Simulation summary

When C10H18O4Sn2 (P-1) is calculated with r²SCAN+rVV10, the electron mass within layers is 41 m_e, the electron density of states mass is 14 m_e, the effective density of conduction states at 300 K is 1.4e+21 per cm³, the distance to the next conduction band is 0.00 eV, the hole mass is 3.8 m_e and the hole mass within layers is 2.6 m_e. When Sr3Mg2 (P4/mbm) is calculated with r2SCAN, the elastic constant (C11) is 27.3 GPa, the elastic constant (C12) is 10.8 GPa, the elastic constant (C13) is 16.4 GPa, the elastic constant (C33) is 20.5 GPa, the elastic constant (C44) is 14.8 GPa and the elastic constant (C66) is 9.2 GPa.